Computed values

C₂K₂Pt (space group P3̄m1, no. 164)
functional: PBE
enthalpy of formation: -0.1 eV/atom

RbMoRe2As3 (space group Pm)
functional: r²SCAN+rVV10
volume: 24 A^3/atom